We ran r2SCAN+D3(BJ) on C5Sb4 (space group R3c, #161) and found that its average volume per atom is 17.4 Å^3/atom.

When AgLiHgSiSe4 (space group I-4, #82) is calculated with PBEsol, the average volume per atom is 24.3 Å^3/atom.

We ran PBEsol on V3WGa2C2 (space group P3m1, #156) and found that its average volume per atom is 12.0 Å^3/atom.

When ScRhPdCu (space group Pmmm, #47) is calculated with r²SCAN, the average volume per atom is 14.6 Å^3/atom.